Computed values

reaction Rh(C2H4)2(acac)* → Rh(C2H4)(acac)* + C2H4* on Rh(211) precovered with 11.2 H per nm², 1.78 nm² cell, acac: acetylacetonate by r2SCAN+rVV10//rev-vdW-DF2 (remark: the same calculation in rev-vdW-DF2 missed its lab check on clean surfaces' barriers; DFT didn't follow the whole path; the slab's lower magnetic state isn't used; it binds differently on the clean surface) → energy of the transition state less that on the clean surface, both relative to the gas 0.54 eV